Calculated properties

Formula & Space group & Case & Theory & Remark & Result \\
\hline
Pt$_{6}$CuTe(110) & Fm$\bar{3}$m & - & r²SCAN+rVV10 & perhaps lowered by a distortion & E$_{surf}$ 1.26 J m⁻² \\
CdZn3O4 & P21 & (001) surface & DFT-r2SCAN & - & E$_{surf}$ 1.05 J m⁻² \\
Ni10Co5O16 & R-3m & - & r²SCANh & the magnetic order is undecided & largest atomic magnetic moment 2.57 μB; volume magnetization μ$_{0M}$ 0.20 T; FM stabilisation energy against the most favourable competing order -97 meV per magnetic atom \\
Zr$_{2}$RhPt$_{7}$ & Cmmm & - & DFT-r2SCAN & - & ρ 17.20 g/cm^3; energy above the lowest-energy combination of other phases 33 meV/atom; atomisation energy per atom 6.51 eV atom⁻¹; total DOS at the Fermi energy 0.80 per eV per atom \\
Mg$_{12}$Pt$_{10}$Zn$_{3}$ & R3m & neutral Pt-site vacancy (V$_\text{Pt}$) & DFT-r2SCAN & - & change in total cell magnetization due to one vacancy 0.00 μB \\
CuGe2N3 & Cmc21 & - & DFT-r2SCAN & - & K$_{0}$ 172 GPa \\
YbSc$_{4}$O$_{6}$ & Cmcm & - & DFT-PBEsol & - & G 88 GPa; Young's modulus (Y) 224 GPa \\
TlDy$_{15}$O$_{23}$(O$_{2}$) & P1 & - & DFT-HSE06 & 4f levels left out & calculated band gap 4.11 eV \\
CaNiO3 & R-3 & - & r²SCAN+U & - & G 59 GPa; Young's modulus (Y) 157 GPa \\
Sc$_{2}$Ta$_{2}$W$_{3}$Re$_{2}$(11$\bar{2}$1) & P$\bar{3}$m1 & - & r²SCAN+rVV10 & - & E$_{surf}$ 3.20 J m⁻² \\
SnSb$_{3}$S$_{3}$Br$_{5}$ & P1 & - & derived from HSE06, and from the study of doping limits (r²SCAN+rVV10, against HSE06's band edges) & - & width of the Fermi-level window between the doping limits -0.04 eV \\
Sn3O4F4 & P2/c & - & r²SCAN+rVV10 & - & heat of formation -2.24 eV atom⁻¹ \\